Computed values

Within r2SCAN+rVV10, the band of the O-H stretch of hydrogen-bonded OH bonded to two Hf (the higher in wavenumber of 2 such; one mode per cell) at the reacting site after the step O-H* + MoO2Cl2 → O-MoO2Cl* + HCl on hydroxyl-covered monoclinic HfO$_{2}$(001) with 7.6 bridged OH groups per nm² (1.1 nm² cell) (remark: not checked against measurements; the product may have lower forms) is found to have an IR band intensity per simulation cell (electric field along the surface normal) of 2.4 km/mol.

the SiH$_{2}$(GeH$_{3}$)-GeH$_{3}$ cluster (model of SiGe) at the intermediate of its aqueous Si-Ge bond cleavage by water (2 further explicit waters, in pure water, direct path with no adduct; at this point: with the bond broken and a new group on the center) was studied in B3LYP-D4/C-PCM, where its Si–Ge distance to the leaving group equals 4.145 Å, its d(Si–O) of the new bond equals 1.682 Å and its angle between the newly bound group and the leaving group at the reaction center equals 47 degrees.

Within r2SCAN+rVV10, the band of the symmetric Hf-N stretch of N bonded to two C and Hf (mixed with the rock of CH3 bonded to N; symmetric N-C stretch of CH3 bonded to N; one mode per cell) at the reacting site after the step O-H* + Hf(NMe2)4 → O-Hf(NMe2)3* + HNMe2 on OH/H-terminated AlN(10$\bar{1}$0) (one OH on each surface Al, one H on each surface N) (0.9 nm² cell) (remark: the product may have lower forms) is found to have a ⟨d⟩ of the stretching bonds of 2.057 Å.

Within rev-vdW-DF2//r2SCAN+rVV10, the reaction O-H* + WF6 → O-WF5* + HF (first ligand exchange) on amorphous Al2O3 with 7.2 OH per nm² (1.11 nm² cell) (remark: r2SCAN+rVV10 missed its lab check on barriers; one patch of a glass that a learned potential made; other bonds change too) is found to have an activation energy with respect to the adsorbed reactant of 0.29 eV, a TS energy vs. separated reactants of -0.71 eV, a reverse barrier from the adsorbed products of 0.50 eV and an overall reaction barrier, maximum energy rise from any state to a subsequent state, including product desorption of 0.57 eV.

Within hybrid DFT (HSE06), interstitial Cr in fluorite CaF$_{2}$ (remark: a lower state may be missing; less sure for a partly filled d or f shell; a charge may not be stable; the host's gap may be too narrow; this method missed its lab check) is found to have a transition level ε(3−/4−) measured from the VBM of 9.41 eV and a transition level ε(3−/4−) measured down from the CBM of 0.03 eV.

Within PW6B95-D3(BJ)//ωB97X-D3(BJ), the gas-phase ligand exchange WBr5 + AlCl3 → WBr4Cl + AlBrCl2 (remark: not checked against measurements; strong spin-orbit coupling is left out) is found to have a reaction enthalpy ΔH$_{r}$ (298 K) of 3.1 kJ mol⁻¹.

Within RPBE on r2SCAN+rVV10 geometries, a shorted capacitor of wurtzite AlN (0001) between Ru(0001) electrodes (8 cation planes thick, hcp Ru strained to fit the film, abrupt single-domain model, with 1/3 H added for each outermost cation at its top interface, polarized toward the top interface) (remark: the same calculation in HSE06 missed its lab check) is found to have an electron Schottky barrier height with polarization pointing away from the interface of 2.57 eV, a Φ$_{n}$ (P pointing toward the interface) of 2.70 eV, a φ$_{Bp}$ at the interface where P points from the electrode into the film of 1.77 eV and a φ$_{Bp}$ at the interface where P points from the film into the electrode of 1.64 eV.

An O atom (bonded to 2 In and 1 Ga; 2.75 Å from the defect) at an O vacancy holding one H (charge +1; as H on metal; the missing O was bonded to 3 In and 1 Ga; nearest metals In at 2.0 Å, In at 2.1 Å, Ga at 2.4 Å, In at 2.6 Å and In at 3.8 Å) in amorphous In-Ga oxide (In:Ga = 1:1) was studied in LAK on r2SCAN geometries (remark: such values missed their lab check; a learned potential made the glass), where its ¹⁷O quadrupolar coupling constant C_Q equals 4.56 MHz.

The complex formed by a Ca dopant on a Ga site and a Mn dopant on a Ga site in GaN (charge 0, spin 3/2, about Cs symmetry, nucleus: Ca with 4 N at 2.21 to 2.29 Å, part of the defect, 3.17 Å from the atom with the most spin) was studied in DD-PBE0 on HSE06 geometries (remark: the isotropic part lacks core polarization), where its ⁴³Ca Fermi contact coupling equals -0.71 MHz and its anisotropic ⁴³Ca hyperfine constant b (A∥ = a + 2b) equals 0.08 MHz.

the gas-phase abstraction Cu(P(CH3)3)(acac) + H → Cu(CH3C(O)CHC(CH2)O)(P(CH3)3) + H2 (acac: acetylacetonate) was studied in PBE0-D3(BJ)//ωB97X-D3(BJ) (remark: the same calculation in ωB97M-V missed its lab check on activation energies), where its Δ‡H at 298 K (doublet PES, referenced to separated reactants) equals 13.6 kJ mol⁻¹.

A Hf dopant on an Al site in InAl$_{3}$As$_{4}$ (P$\bar{4}$3m) (an ordered alloy) was studied in r2SCAN with HSE06 band edges + a polaron self-interaction correction (remark: spin-orbit coupling matters here, and is left out; less sure for a partly filled d or f shell; this method missed its lab check), where its transition level ε(1+/0) measured from the VBM equals 1.61 eV and its transition level ε(1+/0) measured down from the CBM equals 0.54 eV.

Within r2SCAN ΔSCF, the complex formed by a N dopant on an O site and a S dopant on an O site in β-Ga$_{2}$O$_{3}$ (charge +1, on the O site with 3 Ga at 1.84 to 1.94 Å, atom: N with 1 S at 1.73 Å and 3 Ga at 1.96 to 2.06 Å, part of the defect) (remark: such values missed their lab check) is found to have a N 1s XPS chemical shift vs. N on the O site (q = -1) of 3.37 eV, an initial-state contribution to the N 1s core-level shift relative to substitutional N on the O site in charge state -1 of 3.32 eV and a final-state relaxation contribution to the N 1s BE shift (reference: N on the O sublattice at charge -1) of 0.05 eV.

Within DFT (r2SCAN), Ag at the Σ5 (001) twist grain boundary in fcc Ir (most stable site, one solute atom per 0.74 nm²) is found to have a nearest Ir neighbour distance from the Ag solute of 2.80 Å, a Q$_{Bader}$(Ag solute) of 0.22 e and a silver solute atomic volume from Voronoi analysis of 16.5 Å3.

O$_{2}$ adsorbed on a bare GaSb(110) slab (coverage 0.63 per nm², intact) was studied in r2SCAN+rVV10 (remark: a bond of the surface opens), where its shortest bond from adsorbate O to surface Ga equals 1.98 Å and its largest change in O-O bond length on adsorption equals 0.329 Å.

Within optB88-vdW//rev-vdW-DF2, CHCCHCO* on Al/Ru-terminated RuAl(110) (remark: the same calculation in rev-vdW-DF2 missed its lab check on binding energies) is found to have a harmonic Gibbs free energy of adsorption at 10 Pa and 200 °C of -2.56 eV, a harmonic Gibbs free energy of adsorption at 10 Pa and 300 °C of -2.24 eV and a harmonic Gibbs free energy of adsorption at 10 Pa and 400 °C of -1.92 eV.

Within G0W0@ωB97X-D3(BJ)//ωB97X-D3(BJ), gaseous Ti(OiPr) (name: isopropoxotitanium) (remark: not checked against measurements; a ground state's spin is unsure) is found to have a binding energy of occupied level 7 counted down from the HOMO, degenerate levels counted once of 14.6 eV, a binding energy of occupied level 8 counted down from the HOMO, degenerate levels counted once of 15.2 eV, a binding energy of occupied level 9 counted down from the HOMO, degenerate levels counted once of 15.9 eV, a binding energy of occupied level 10 counted down from the HOMO, degenerate levels counted once of 19.0 eV, a binding energy of occupied level 11 counted down from the HOMO, degenerate levels counted once of 22.3 eV and a binding energy of occupied level 12 counted down from the HOMO, degenerate levels counted once of 24.1 eV.

A random O atom in amorphous Ga-Zn oxide (Ga:Zn = 1:1) (defect-free) was studied in r2SCAN with half a core hole (remark: such values missed their lab check; a learned potential made the glass), where its O K-edge NEXAFS centroid variability between sites (1 SD, n = 64) equals 0.24 eV, its O K-edge XAS centroid (528–548 eV, 1 eV broadening, calibrated to the measured ZnO peak), averaged over the 27 sites bonded to 2 Ga and 1 Zn equals 539.20 eV, its O K-edge XAS centroid (528–548 eV, 1 eV broadening, calibrated to the measured ZnO peak), averaged over the 5 sites bonded to 2 Ga and 2 Zn equals 539.16 eV, its centroid of the O K-edge X-ray absorption spectrum between 528 and 548 eV, broadened by 1 eV, aligned to the experimental peak of ZnO and averaged over the 5 sites where O is coordinated by 3 Ga equals 539.22 eV, its O K-edge XAS centroid (528–548 eV, 1 eV broadening, calibrated to the measured ZnO peak), averaged over the 12 sites bonded to 1 Ga and 2 Zn equals 539.01 eV and its O K-edge XAS centroid (528–548 eV, 1 eV broadening, calibrated to the measured ZnO peak), averaged over the 12 sites bonded to 1 Ga and 3 Zn equals 538.90 eV.

Si–Si bond cleavage in the silicon cluster model SiH$_{3}$-SiH$_{3}$ by HF in water (6 further explicit waters, etchant at 1 mol/L, associative path) was studied in PBE0-D3(BJ)/SMD//B3LYP-D4 (remark: this method missed its lab check), where its Gibbs free energy of activation ΔG‡ at 25 °C for the greatest climb from the reactants or any previously reached minimum equals 102.7 kJ mol⁻¹ and its log10 of the pseudo-first-order Eyring rate constant per bond in s⁻¹ at 25 °C and 1 mol/L etchant equals -5.2.

Within PBEsol on r2SCAN geometries, hafnium interstitial in amorphous Pd$_{80}$Si$_{20}$ (relaxed from the largest voids, mean over sites) (remark: not checked against measurements; a learned potential made the glass) is found to have an E$_{sol}$ vs. bulk Hf of -1.71 eV.

Within DFT (r2SCAN), Ru (Fm$\bar{3}$m) (in uniaxial strain normal to (110), lateral lattice held) (remark: run without spin, though a magnetic state lies lower at the highest stress) is found to have a d(Ru–Ru) (most elongated Ru–Ru bond, tensile strain ε = 0%) of 2.676 Å, a d(Ru–Ru) (most elongated Ru–Ru bond, tensile strain ε = 1.2%) of 2.708 Å and a d(Ru–Ru) (most elongated Ru–Ru bond, tensile strain ε = 3%) of 2.757 Å.

Within rev-vdW-DF2, the band of the umbrella of CH3 bonded to Si (one mode per cell) at the reacting site after the step SiH3CH3(g) → SiH2CH3* + H* (at two bonded surface atoms (bare Ge and bare Ge)) on otherwise H-covered Si(110) (1.3 nm² cell) (remark: the product may have lower forms) is found to have a harmonic frequency ω of 1235 cm-1.

Within optB88-vdW//rev-vdW-DF2, OH/Si-terminated Mo$_{3}$Si(110) with an O precoverage of 17.7 nm⁻² (1.35 nm² cell) (remark: the same calculation in rev-vdW-DF2 missed its lab check on clean surfaces; the surface itself rearranges; the layer rearranges into a lower form than its reference; the layer has a lower arrangement that the search missed; may include a further rebuilding of the surface) is found to have a ΔE$_{f}$ [H$_{2}$O(g)/H$_{2}$(g) reference] of -2.63 eV and a change in E$_{ads}$ with respect to the pristine surface (positive = less strongly bound) of -1.77 eV.

The complex formed by an Al dopant on a Zr site and a Sr dopant on a Zr site in monoclinic ZrO$_{2}$ (P2$_{1}$/c) (charge -3, atom: O with 1 Al at 1.81 Å, 1 Zr at 2.02 Å and 1 Sr at 2.39 Å, 1.8 Å from the defect) was studied in HSE06 ΔSCF on r2SCAN geometries (remark: such values missed their lab check), where its O 1s core-level shift relative to the same site in the perfect crystal equals -1.33 eV and its O 1s XPS chemical shift vs. the mean of all oxygen sites in the defect-free crystal equals -1.58 eV.

The reaction Hf-O + H2S → Hf-SH + H-O of one molecule with one Hf-O bond in HfSiO$_{4}$ (amorphous) (at one 2.06 Å bond picked as typical, with the attacked Hf bonded to 6 O, and the leaving O to 3 Hf at angles of 111° and 115° to the bond) was studied in rev-vdW-DF2 on r2SCAN+rVV10 geometries (remark: the same calculation in r2SCAN+rVV10 missed its lab check on reaction energies; a learned potential made the glass; other bonds change too; the search is unsure in glasses with a metal; the attacked bond doesn't fully break), where its reaction energy relative to the gas-phase molecule and the pristine glass (negative = exothermic) equals 1.05 eV.